Simulation summary

[PBEsol] Y₃ScAg₂ in P4/mmm: density of states within about 0.2 eV of the Fermi level = 1.016 states/eV per atom, shear modulus (Hill average) = 30.05 GPa, Young's modulus (Hill average) = 77.64 GPa, elastic constant C11 = 98.38 GPa, elastic constant C12 = 44.13 GPa, elastic constant C13 = 49.29 GPa
[PBEsol] MgLaNi₂Ga₂ in P3̄m1, (112̄0) slab, 4.2 Å thin film: density of states within about 0.2 eV of the Fermi level = 0.706 states/eV per atom
[GAM] ScTi₂PtN in I4/mcm, (100) slab, 5.7 Å thin film: density of states within about 0.2 eV of the Fermi level = 0.905 states/eV per atom
[HISS] V₅Al₃ in I4/mmm, (100) slab, 3.7 Å thin film: density of states within about 0.2 eV of the Fermi level = 0.599 states/eV per atom
[vdW-DF2] La₃Ni₃Ge₂, (001) film, approximately 8 Å thick, indexed in the ordered unit cell, with Y on the outermost La sites: density of states within about 0.2 eV of the Fermi level = 1.069 states/eV per atom
[PBEsol] ZrTiMo₂C₄ in C2/m, (010) slab, 4.6 Å thin film: density of states within about 0.2 eV of the Fermi level = 0.425 states/eV per atom
[HSE06] Sr₂Pd₂Bi₃, (100) film, approximately 11 Å thick, indexed in the ordered unit cell, with As on the outermost Bi sites (remark: doubtful): density of states within about 0.2 eV of the Fermi level = 0.201 states/eV per atom
[r2SCAN] VW₄Si₃ in I4/mcm, (101) slab, 10.7 Å thin film: density of states within about 0.2 eV of the Fermi level = 0.679 states/eV per atom
[r2SCAN+SOC] V₂MoAu in P4/nmm, (101) slab, 9.0 Å thin film: density of states within about 0.2 eV of the Fermi level = 0.984 states/eV per atom
[BLYP] Pd2Zn3Al2 in C2/m: density of states within about 0.2 eV of the Fermi level = 0.193 states/eV per atom
[r2SCAN] FeGaGe in Fddd, (010) slab, 6.4 Å thin film: density of states within about 0.2 eV of the Fermi level = 0.423 states/eV per atom, spin polarisation near the Fermi level = -34.20 %, largest spin moment on one atom = 2.594 μB
[LDA] TaNbW₂ in Fm3̄m: density of states within about 0.2 eV of the Fermi level = 0.659 states/eV per atom, mean Fermi velocity = 7.404 10⁵ m/s